First-principles data

1. wurtzite-structure GaN containing 8.33 at.% zinc and 8.33 at.% tin relative to total cations, fully relaxed Ga₄₀Zn₄Sn₄N₄₈ supercell, one special quasi-random structure: r²SCAN+rVV10 volume per cation site 23.30 Å³, c/a ratio 1.626, mean internal parameter u 0.3776
2. wurtzite ZnO with Mg on 50% of the cation sites, (0001) film at -2% biaxial strain, one quasi-random Zn24Mg24O48 cell, lowest unconstrained path found for polarization reversal in 48 formula units: r²SCAN+rVV10 volume per cation site (at the transition state) 23.47 Å³, c/a ratio (at the transition state) 1.682, theoretical band gap (at the transition state) 2.41 eV
3. polar orthorhombic (Pca21) ZrO₂ with Ta on 3.12% of the cation sites and N on 1.56% of the anion sites, fully relaxed Zr₃₁TaO₆₃N supercell, one special quasi-random structure: r²SCAN+rVV10 volume per cation site 33.83 Å³, mean polar displacement of the anions from their fluorite sites 0.286 Å
4. polar o-HfO₂ with 12.5% of the cations replaced by Sc and 3.12% of the O sites left vacant as compensation, σ = 0, one Hf₂₈Sc₄O₆₂ SQS supercell, coherent polarization reversal with polar/spacer layer exchange: r²SCAN+rVV10 volume per cation site (at the transition state) 33.08 Å³, theoretical band gap (at the transition state) 4.47 eV
5. wurtzite Al0.75Sc0.25N with Ga on 8.33% of the cation sites, (0001) film at +1% biaxial strain, one quasi-random Al32Sc12Ga4N48 cell: r²SCAN+rVV10 volume per cation site 22.83 Å³, c/a ratio 1.528, mean internal parameter u 0.3943, mean in-plane stress (positive if tensile) 3.3 GPa
6. tetragonal (P42/nmc) HfO2 with Ce on 12.5% of the cation sites, with the dopants filling adjacent cation planes in turn, normal to the polar phase's b axis, stress-free, Hf28Ce4O64 cell: r²SCAN+rVV10 volume per cation site 33.87 Å³
7. polar orthorhombic (Pca21) HfO2 with Lu on 3.12% of the cation sites and Nb on 3.12% of the cation sites, stress-free, one quasi-random Hf30LuNbO64 cell, uniform polarization reversal with the polar and spacer layers swapping roles: r²SCAN+rVV10 (remark: another path to the same state is lower) volume per cation site (at the transition state) 35.26 Å³, theoretical band gap (at the transition state) 3.96 eV
8. antipolar orthorhombic (Pbca) Hf0.5Zr0.5O2 with Ge on 6.25% of the cation sites and uncompensated vacancies on 3.12% of the O sites, stress-free, one quasi-random Hf15Zr15Ge2O62 cell: r²SCAN+rVV10 volume per cation site 33.41 Å³
9. wurtzite-structure GaN containing 25 at.% magnesium and 25 at.% tin relative to total cations, fully relaxed Ga₂₄Mg₁₂Sn₁₂N₄₈ supercell, one special quasi-random structure: r²SCAN+rVV10 volume per cation site 25.09 Å³, c/a ratio 1.611, mean internal parameter u 0.3795
10. polar orthorhombic (Pca21) ZrO₂ with Ce on 6.25% of the cation sites, fully relaxed Zr₃₀Ce₂O₆₄ supercell, one special quasi-random structure: r²SCAN+rVV10 volume per cation site 34.37 Å³, mean polar displacement of the anions from their fluorite sites 0.279 Å
11. B4 AlN with 2.08% cation deficiency and 2.08% nitrogen deficiency in the form of charge-compensating vacancies, free of stress, Al₄₇N₄₇ per cell, easiest unconstrained route found for 180° polarization switching in 48 formula units: r²SCAN+rVV10 volume per cation site (at the transition state) 21.31 Å³, c/a ratio (at the transition state) 1.616, theoretical band gap (at the transition state) 1.72 eV
12. polar orthorhombic (Pca21) Hf₀.₅Zr₀.₅O₂ with Te on 12.5% of the cation sites, fully relaxed, one Hf₁₄Zr₁₄Te₄O₆₄ SQS, uniform switching through the tetragonal P4_2/nmc structure: r²SCAN+rVV10 (remark: the tetragonal structure is distorted) volume per cation site (at the transition state) 34.56 Å³, theoretical band gap (at the transition state) 3.32 eV
13. Ba+Ta co-substituted ZrO₂ with the tetragonal P42/nmc structure (cation-site fractions: 3.12% Ba, 6.25% Ta), fully relaxed Zr₂₉Ta₂BaO₆₄ supercell, one special quasi-random structure: r²SCAN+rVV10 volume per cation site 34.21 Å³
14. wz-ZnO, (0001) film, ε_xx = ε_yy = -2%, lowest unconstrained switching pathway found, 48 f.u. switched: r²SCAN+rVV10 volume per cation site (at the transition state) 23.45 Å³, c/a ratio (at the transition state) 1.715, theoretical band gap (at the transition state) 1.17 eV
15. monoclinic P21/c ZrO₂ with 6.25% cation-site Er doping and 1.56% of O sites vacant for charge compensation, epitaxially strained to the (111) plane of the polar phase at +2% biaxial strain, in its own lowest-energy orientation, single Zr₃₀Er₂O₆₃ SQS: r²SCAN+rVV10 volume per cation site 34.29 Å³, mean in-plane stress (positive if tensile) -2.2 GPa
16. tetragonal (P42/nmc) Hf0.5Zr0.5O2 with Y on 12.5% of the cation sites and Nb on 12.5% of the cation sites, stress-free, one quasi-random Hf12Zr12Y4Nb4O64 cell: r²SCAN+rVV10 volume per cation site 33.76 Å³
17. w-Al₀.₆₇Sc₀.₃₃N:(Mg,O) with Mg substituting 8.33% of cations and O substituting 8.33% of anions, zero stress, one Al₂₈Sc₁₆Mg₄N₄₄O₄ SQS supercell, best unconstrained minimum-energy path found for switching 48 f.u.: r²SCAN+rVV10 volume per cation site (at the transition state) 22.85 Å³, c/a ratio (at the transition state) 1.389, theoretical band gap (at the transition state) 2.45 eV
18. monoclinic (P21/c) ZrO2 with Ce on 6.25% of the cation sites, clamped to the polar phase's (111) plane at +3% biaxial strain, in its own lowest orientation, one quasi-random Zr30Ce2O64 cell: r²SCAN+rVV10 volume per cation site 34.87 Å³, mean in-plane stress (positive if tensile) 1.2 GPa
19. polar o-HfO₂ with 6.25% of the cations replaced by Gd and 1.56% of the O sites left vacant as compensation, (111) epitaxial film, -3% biaxial strain, alloy modeled by one Hf₃₀Gd₂O₆₃ SQS: r²SCAN+rVV10 volume per cation site 32.48 Å³, mean polar displacement of the anions from their fluorite sites 0.283 Å, mean in-plane stress (positive if tensile) -12.9 GPa
20. wurtzite GaN with Gd on 33.3% of the cation sites, (0001) film at -3% biaxial strain, one quasi-random Ga32Gd16N48 cell: r²SCAN+rVV10 volume per cation site 26.06 Å³, c/a ratio 1.671, mean internal parameter u 0.3738, mean in-plane stress (positive if tensile) -6.8 GPa
21. polar orthorhombic (Pca21) HfO₂ with Ti on 6.25% of the cation sites, epitaxially strained to the (111) plane of the polar phase at -3% biaxial strain, in its own lowest-energy orientation, single Hf₃₀Ti₂O₆₄ SQS: r²SCAN+rVV10 volume per cation site 31.64 Å³, mean in-plane stress (positive if tensile) -14.1 GPa
22. polar orthorhombic (Pca21) ZrO2 with La on 6.25% of the cation sites, Ce on 3.12% of the cation sites and compensating vacancies on 1.56% of the O sites, stress-free, one quasi-random Zr29La2CeO63 cell, uniform polarization reversal with oxygen crossing the cation planes, through Pbcm: r²SCAN+rVV10 volume per cation site (at the transition state) 34.07 Å³, theoretical band gap (at the transition state) 2.19 eV
23. polar orthorhombic (Pca21) Hf₀.₅Zr₀.₅O₂ with Gd on 6.25% of the cation sites and F on 3.12% of the anion sites, fully relaxed Hf₁₅Zr₁₅Gd₂O₆₂F₂ supercell, one special quasi-random structure: r²SCAN+rVV10 volume per cation site 34.00 Å³, mean polar displacement of the anions from their fluorite sites 0.285 Å
24. polar o-phase (Pca21) ZrO₂ containing uncompensated O vacancies at a site concentration of 3.12%, -2% biaxially strained (001) film, modeled with a cell of Zr₃₂O₆₂: r²SCAN+rVV10 volume per cation site 32.89 Å³, mean polar displacement of the anions from their fluorite sites 0.320 Å, mean in-plane stress (positive if tensile) -9.5 GPa